Computed values

When beta-quartz GeO<sub>2</sub> (P6<sub>2</sub>22) is calculated with TPSS, the calculated smallest direct gap is 3.362 eV. When GeO2 (rutile, P42/mnm) is measured, the optical gap is 5.35 eV (direct-allowed transition).
We ran PBE+D3(BJ) on the magnesium tin oxide MgSnO<sub>2</sub> (Imma) (at 4 GPa) and found that its calculated smallest direct gap is 1.187 eV.